r2SCAN predicts that Mo2IrB2 in Pnnm, #58 has a formation energy per atom of -0.4 eV/atom.

r2SCAN+rVV10 shifted to the HSE06 gap gives Ca6N2Te3 in R-3c, #167 a long-wavelength limit of the optical refractive index n_∞ of 2.43, an ε_inf of 5.93, a refractive index n (λ = 589 nm) of 2.62, a static electronic birefringence of 0.065, a birefringence at a wavelength of 589 nm of 0.090 and an Abbe no. of 9.8.

r2SCAN gives MoCoP in P21/m a Co–P nearest-neighbor distance of 2.16 Å and a Mo–P nearest-neighbor distance of 2.32 Å.

r2SCAN gives Co3Se8 in R-3, #148 a modulus of elasticity in shear of 54.3 GPa, a modulus of elasticity in tension of 133 GPa, a Poisson ratio of 0.23, a density ρ of 6.73 g cm⁻³, a modulus of hydrostatic compression of 81.4 GPa and an A^U of 0.18.